Computed values

## wurtzite zinc(II) selenide (No. 186), initialized in the wurtzite phase
GGA-PBEsol results
formation energy: -0.7 eV per atom
measured: ZnSe (F-43m): formation enthalpy -163 kJ/mol

## Ga2CdS2Se2 (No. 1)
LC-ωPBE results
mean atomic volume: 24 Å³ per atom

## ordered Sr0.5Ca0.5O2 (No. 5)
GGA-PBEsol results
remark: without LO-TO splitting
highest optical phonon frequency at Γ: 885 cm-1

## WMoTl2PbO8 (No. 160)
r2SCAN50 results
calculated lowest direct band-gap energy E_dir: 7.423 eV

## AgSrAs (No. 187)
GGA-PBEsol results
formation energy: -0.8 eV per atom

## C8H8Sb2Se2 (No. 15), external pressure of 3 GPa
rVV10 results
calculated band gap: 0.0 eV

## Ru5NbGe4 (No. 123)
HSEsol results
average DOS within approximately ±0.2 eV of the Fermi level: 0.319 states/eV per atom

## Ag2GeSTe2 (No. 36), uniaxial strain ∥ [100]: +1.6%
r2SCAN meta-GGA results
photon energy at which the absorption coefficient reaches 10 μm⁻¹: 1.024 eV
spectral reflectance at 589 nm: 30.65 %
real part of the complex refractive index at 589 nm: 2.970
extinction coefficient κ (λ = 589 nm): 1.170
real part of the complex refractive index at 193 nm: 1.831
extinction coefficient κ (λ = 193 nm): 1.959

## Ti3Pb2O8 (No. 12)
r2SCAN meta-GGA results
average electron effective mass: 1.44 mₑ

## La4AsPTe2 (No. 25), -2% (001) biaxial strain
r2SCAN meta-GGA results
average DOS within approximately ±0.2 eV of the Fermi level: 0.334 states/eV per atom
E(ε) − E(0): 9.617 meV atom⁻¹
average in-plane normal stress (+ tensile, − compressive): -2.547 GPa

## C14H8S2 (No. 14)
r2SCAN+D4 results
remark: doubtful
average electron effective mass: 2.33 mₑ

## triclinic CaGe2O5, (001) plane strained biaxially by -2.25%, remaining dimensions unchanged
HSE06 hybrid DFT results
mean distance to the closest neighbouring atom: 1.819 Å
minimum first-shell distance around O: 1.729 Å
longest center-to-vertex distance in the O coordination polyhedron: 1.934 Å

## IrTa7 (No. 200)
HSE06 hybrid DFT results
mean atomic volume: 18 Å³ per atom

## Al6Ga2Rh (No. 189)
mBEEF results
mean atomic volume: 16 Å³ per atom

## Sc4Sr2BaO9 (No. 166)
WC results
average electron effective mass: 0.60 mₑ

## GeSi7C2 (Imm2)
SevenNet-0 (machine-learned potential) results
mean atomic volume: 16 Å³ per atom